Task: estimate the r²SCAN result for Be2SiC2 [P63cm].
Answer: density 2.79 g/cm³, energy above competing phases 93 meV/atom and cohesive energy 5.70 eV/atom

Q: What does r²SCAN give for FeGe [Immm]?
A: The density is 7.37 g/cm³, the cohesive energy is 4.27 eV/atom and the states at Fermi level is 0.428 per eV per atom.

Task: estimate the r²SCAN result for Ni₂Pd₄Pt₃ [I4/mmm].
Answer: density 14.68 g/cm³, energy above competing phases 6 meV/atom, cohesive energy 4.83 eV/atom and states at Fermi level 1.04 per eV per atom

Q: What does r²SCAN give for Co₂Sn₁₃ [P-1]?
A: The density is 7.11 g/cm³, the energy above competing phases is 126 meV/atom, the cohesive energy is 3.33 eV/atom and the states at Fermi level is 0.35 per eV per atom.

Task: estimate the r²SCAN result for AgAl₄BaSi₂ [R-3m].
Answer: density 3.86 g/cm³, cohesive energy 3.79 eV/atom and states at Fermi level 0.192 per eV per atom

Q: What does r2SCAN+U give for AgAuO₆V₂ [C2/c]?
A: The density is 5.61 g/cm³ and the energy above competing phases is 56 meV/atom.

Q: What does r2SCAN+rVV10 give for BeSc₂Te₄ [Pnma]?
A: The density is 5.13 g/cm³, the energy above competing phases is 38 meV/atom and the cohesive energy is 4.31 eV/atom.

Task: estimate the r²SCAN result for Ti16Ga7C8Br [P-6m2].
Answer: density 5.42 g/cm³, energy above competing phases 37 meV/atom, cohesive energy 5.75 eV/atom and states at Fermi level 0.36 per eV per atom